DFT results

Sr$_{3}$GaAlSn$_{2}$ (space group Imm2)
functional: r2SCAN
number of electrons in occupied 5s states per Sn atom: 1.5
E$_{F}$-referenced center of mass of the occupied Sn 5s partial DOS: -7.43 eV
number of electrons in occupied 5p states per Sn atom: 3.7
E$_{F}$-referenced center of mass of the occupied Sn 5p partial DOS: -2.00 eV

BaCu$_{2}$Ge$_{3}$O$_{9}$·H$_{2}$O (space group Cmcm)
functional: r²SCAN+U
number of electrons in occupied 4p states per Ge atom: 1.0
Ge 4p-band center vs. VBM (occupied states): -5.39 eV
number of electrons in occupied 2p states per O atom: 5.1
O 2p-band center vs. VBM (occupied states): -3.63 eV
number of electrons in occupied 1s states per H atom: 0.4
H 1s-band center vs. VBM (occupied states): -8.06 eV

GeRuTe (space group P2$_{1}$/c)
functional: r2SCAN
number of electrons in occupied 5s states per Te atom: 1.7
Te 5s-band center vs. VBM (occupied states): -11.69 eV
number of electrons in occupied 5p states per Te atom: 3.9
Te 5p-band center vs. VBM (occupied states): -3.56 eV

HfTiZn2In (space group Amm2)
functional: r2SCAN
number of electrons in occupied 5d states per Hf atom: 3.5
E$_{F}$-referenced center of mass of the occupied Hf 5d partial DOS: -1.92 eV
number of electrons in occupied 3d states per Ti atom: 3.1
E$_{F}$-referenced center of mass of the occupied Ti 3d partial DOS: -1.15 eV
number of electrons in occupied 3d states per Zn atom: 9.9
E$_{F}$-referenced center of mass of the occupied Zn 3d partial DOS: -7.35 eV